With r2SCAN+rVV10 with HSE06 band edges, we obtain for Ag(111) deposited on CaTiO3(001) (orthorhombic perovskite structure) a Schottky barrier height for electrons of 0.408 eV.